Computed values

Crystal, Symmetry, System, Theory, Remark, Result, experimental value
Ba2Y2Zn8O13, "Cm, No. 8", -, r2SCAN, -, atomic volume 14.2 Å³ per atom, -
Cu2HgSiSe2S2, "C2, No. 5", (100)-oriented surface, r2SCAN, may be polar, E_surf 0.70 J/m2, -
SnSe2, I4/mcm, -, r2SCAN+rVV10, -, D_calc 6.04 g/cm3; energy above the convex hull of competing phases 212 meV/atom; cohesive energy 3.19 eV per atom; DOS at the Fermi level 0.05 per eV per atom, "SnSe2 (P-3m1): cohesive energy 3.03 eV per atom (heats of formation); SnSe2 (trigonal, P-3m1): density 6.01 g/cm³"
Pd5AlGe, "P4/mmm, No. 123", -, r2SCAN, -, net magnetic moment μ 0.00 μB per atom, -